tetragonal Ga1 Zn1 (P4/mmm, tetragonal)
functional: PET-MAD-S 1.6 (machine-learned potential)
remark: without LO-TO splitting
highest optical phonon frequency at Γ: 123 cm-1

tetragonal Cu1 La1 O1 Se1 (P4/nmm, tetragonal), (001)-plane biaxial strain: -2%
functional: PBE
strain energy per atom: 7.012 meV atom⁻¹
average of the two in-plane principal stresses (tension taken as positive): -3.058 GPa

cubic Co3 Mn1 (Pm-3m, cubic)
functional: PBEsol
theoretical density: 9.467 g/cm³
mean nearest-neighbour distance: 2.431 angstrom
lattice constant a: 3.438 angstrom
Mn-site bond length averaged over the 12 nearest neighbours: 2.431 angstrom

trigonal Ge1 Mg1 N2 (P3m1, trigonal)
functional: PET-MAD-S 1.6 (machine-learned potential)
volume: 12.0 Å³/atom

orthorhombic Al1 Bi2 O6 Ti1 (Amm2, orthorhombic), +2% uniaxial strain parallel to [010]
functional: SevenNet-0 (machine-learned potential)
strain energy per atom: 2.332 meV atom⁻¹
applied uniaxial stress (σ > 0 for tension): 2.977 GPa

ZrSiO4 (F-43m)
functional: PBEsol
incompressibility: 108 GPa
measured: ZrSiO4 (zircon, I41/amd): bulk modulus 234 GPa (single crystal, 298 K, assumed K' of 4; data considered anomalous, high-pressure X-ray diffraction)

HfCo6Ge4Si2 (P-6m2)
functional: revTPSS
remark: doubtful: it includes the strain energy of another functional's geometry
ΔE_f: -0.52 eV per atom

orthorhombic Ge4 Lu1 V1 (F222, orthorhombic)
functional: SevenNet-0 (machine-learned potential)
volume: 17.3 Å³/atom

rhombohedral Co2 Mn3 O5 (R-3m, rhombohedral), (11-20)-plane biaxial strain: -0.75%
functional: CHGNet 0.3.0 (machine-learned potential)
volume: 10.7 Å³/atom

cubic H6 Na2 Pt1 (Fm-3m, cubic)
functional: PBEsol
theoretical density: 4.319 g/cm³
mean nearest-neighbour distance: 1.849 angstrom
lattice constant a: 7.243 angstrom
Na-site bond length averaged over the 12 nearest neighbours: 2.566 angstrom
measured: a = 7.34 Å

W2MoCo (Fm-3m), +1.6% uniaxial strain along [111], other dimensions held
functional: PBEsol
density of states within about 0.2 eV of the Fermi energy: 1.019 states/eV per atom
near-E_F spin polarization: -16.89 %
max. atomic spin moment m_s: 1.159 μ_B
strain energy per atom: 4.948 meV atom⁻¹
applied uniaxial stress (σ > 0 for tension): 6.861 GPa

monoclinic ordered Sn0.5Ge0.5O (Cm, monoclinic)
functional: LDA
calculated band gap: 1.49 eV